DFT results

M-type GdTaO4 (C2/c), (010) surface, 11.0 Å film
functional: PBEsol
mean nearest-neighbour distance: 1.938 Å
distance between the top and bottom atomic planes of the slab: 10.20 Å
separation of the closest pair of atoms: 1.842 Å